Calculations on the reaction Ru(EtCp)(NC4H4) → Ru(EtCp)* + NC4H4* (Ru(EtCp)(NC4H4) = (ethylcyclopentadienyl)(pyrrolyl)ruthenium) at a full inhibitor layer of aniline (bound by aniline → C6H6N* + ½ H2; 5.4 per nm²), less one molecule per cell, on Cu(111) (clean surface) (1.48 nm² of surface per supercell) with rev-vdW-DF2//r²SCAN+rVV10 (remark: not checked against measurements; a surface atom is drawn up, over an unknown barrier) yield a ΔE, separated reactants → adsorbed products of 1.27 eV.
With r²SCAN+rVV10, we obtain for the reaction RuCp2 → Ru(C5H5)* + C5H5* (opening one of the surface's Si-O bonds; RuCp2 = bis(cyclopentadienyl)ruthenium) on (101) surface of α-cristobalite SiO2 with an areal chlorine density of 4.9 nm⁻² (1.63 nm² of surface per supercell) (remark: not checked against measurements; other bonds change too) a ΔE, separated reactants → adsorbed products of 5.30 eV.
With rev-vdW-DF2//r²SCAN+rVV10, we obtain for the reaction Hf(NO3)4 → Hf(NO3)3* + NO3* at a full inhibitor layer of aniline (bound by aniline + OH* → C6H6N* + H2O; 4.2 per nm²), less one molecule per cell, on OH-terminated amorphous HfO2 (6.7 OH nm⁻²) (1.19 nm² of surface per supercell) (remark: not checked against measurements; one patch of a glass that a learned potential made) a ΔE, separated reactants → adsorbed products of -0.13 eV.
Calculations on the reaction Ru(CO)3(dmbd·H)* + H2 → Ru(CO)2(dmbd·H)(H2)* + CO on TiN(111), with a full layer of O in the places of the next N, and H on one O in three, carrying the product of O-H* + Ru(dmbd)(CO)3 → O-Ru(CO)3(dmbd·H)* (0.93 nm² of surface per supercell) with r²SCAN+rVV10 (remark: not checked against measurements; a structure isn't fully relaxed) yield a ΔE, separated reactants → adsorbed products of 0.37 eV and an energy required to desorb the gaseous product of 0.34 eV.